We ran PBEsol ΔSCF on r2SCAN+rVV10 geometries on a Ta atom (in C8H24N4Ta; bonded to 4 N, and to O of the surface) of reacted Ta(NMe2)5 (split into C8H24N4Ta (on O) and C2H6N (on Si)) on SiO2 (amorphous, dried, strained and exposed Si, free OH: 1.4/nm²) (adsorption density 0.69 nm⁻²) (remark: its lab check passed, but had no case like this; one small patch, and a learned potential made the glass; the surface is metastable, as it has a lower form; its calibration, in a metal, may not carry over; other products may be lower; less sure for a transition metal in a compound) and found that its EB(Ta 4f7/2) (adsorbate-free surface E_vac = 0, calibrated to one experimental line) is 29.69 eV.